First-principles data

LDA gives GaAl3B2N6 (Cm) (remark: doubtful: it includes the strain energy of another functional's geometry) an enthalpy of formation of -1.1 eV per atom. PET-OMat-S (machine-learned potential) gives CoFe (P21/m) an enthalpy of formation of 0.0 eV per atom. MACE-MPA-0 (machine-learned potential) gives Ga5N2Sb2As (C2, No. 5) an enthalpy of formation of -0.1 eV per atom. In experiments on OsP2 (Pnnm), the formation enthalpy is -31.5 kcal/mol, or -0.455 eV/atom (298 K). PBEsol predicts that marcasite-type OsP2 has an enthalpy of formation of -0.6 eV per atom. PBEsol+D3(BJ) predicts that an isolated sheet of ordered In0.75Ga0.25Se (Cm, No. 8) (1L nanosheet) (remark: doubtful: it includes the strain energy of another functional's geometry) has an enthalpy of formation of -0.3 eV per atom. r²SCAN predicts that Pb2Sb3AsO12 (P312, No. 149) (remark: doubtful: it includes the strain energy of another functional's geometry) has an enthalpy of formation of -1.6 eV per atom. PBEsol predicts that potassium zinc cadmium oxide (K4Zn3CdO6) (P1, No. 1) has an enthalpy of formation of -1.4 eV per atom. r²SCAN gives ScSbSe2Te (R3m) (remark: doubtful: it includes the strain energy of another functional's geometry) an enthalpy of formation of -1.0 eV per atom. SevenNet-0 (machine-learned potential) gives intermetallic BaCaLi2Zn2 (Amm2, No. 38) an enthalpy of formation of -0.1 eV per atom. r²SCAN predicts that Mg2Cd6S3Se5 (Cm, No. 8) (remark: doubtful: it includes the strain energy of another functional's geometry) has an enthalpy of formation of -1.0 eV per atom. LDA gives SnSi7C4Ge4 (P3m1, No. 156) an enthalpy of formation of 0.4 eV per atom. SevenNet-0 (machine-learned potential) predicts that HfZr2CN2 (I4mm, No. 107) has an enthalpy of formation of -1.5 eV per atom. LDA gives In2GaAlO6 (Cm) (remark: doubtful: it includes the strain energy of another functional's geometry) an enthalpy of formation of -2.2 eV per atom. LDA gives CdHgZn2Se4 (Pm) an enthalpy of formation of -0.5 eV per atom. r2SCAN+rVV10 gives titanium niobium vanadium oxide (Ti2NbVO8) (C222, No. 21) (remark: doubtful: it includes the strain energy of another functional's geometry) an enthalpy of formation of -3.1 eV per atom. WC gives Li3Ga2AlS5O (Cm) an enthalpy of formation of -1.3 eV per atom.